Computed values

## ZnAs2 (space group P21/c), Pb substituting for Zn (site 2 of 2), 1 in 8
LDA results
remark: doubtful: it includes the strain energy of another functional's geometry
substitution energy: 1.3 eV

## Ga2Al4N5As (space group Cm), neutral Al-on-Ga antisite (next to 4 N), 24-atom cell, from the pure elements
r²SCAN+rVV10+SOC results
remark: doubtful: it includes the strain energy of another functional's geometry
defect formation enthalpy ΔH<sub>f</sub>: -1.7 eV

## 1T-PtS<sub>2</sub>, calcium-on-platinum substitution (CaPt), 1 of 9 replaced
vdW-DF3-opt1 results
calculated energy gap between occupied and unoccupied states: 0.000 eV

## ZrAgAl (10-10) surface (space group P-62m, no. 189), 5.9 Å thin film
optPBE-vdW results
remark: doubtful: it includes the strain energy of another functional's geometry
specific surface energy: 1.8 J m-2

## SiAsS (space group P-1, no. 2), free-standing 2D crystal, thickness of 2 layers
rev-vdW-DF2 results
hole conductivity effective mass (directional harmonic mean): 3.429 m0

## Rb<sub>2</sub>NiSb<sub>2</sub> (100) surface (space group Cmcm, no. 63), 7.3 Å thin film
HISS+SOC results
calculated min. direct gap: 1.800 eV

## Mg<sub>2</sub>Zn<sub>3</sub>SSe<sub>4</sub> (010) surface (space group Cm, no. 8), 8.1 Å thin film
HSEsol results
calculated min. direct gap: 3.278 eV

## ZrAu<sub>6</sub>Ag (space group C2/m, no. 12), neutral silver vacancy (VAg), 32-atom supercell, elemental reference states
PBEsol results
defect formation enthalpy ΔH<sub>f</sub>: 0.9 eV

## 4H(b)-TaSe<sub>2</sub>
SCAN+rVV10 results
density of states within about 0.4 eV of the Fermi energy: 0.527 states/eV per atom

## Ta<sub>2</sub>WMo (space group P4mm, no. 99)
r²SCAN results
density of states within about 0.2 eV of the Fermi energy: 0.593 states/eV per atom
mean magnitude of the group velocity on the Fermi surface: 7.155 10⁵ m/s

## FePtCu<sub>2</sub> (100) surface (space group I-4m2, no. 119), 7.4 Å thin film
r²SCAN results
WF: 4.7 eV

## BaSiTe<sub>3</sub> (space group P-1, no. 2)
MACE-MPA-0+D3(BJ) (machine-learned potential) results
atomic volume: 35 Å3/atom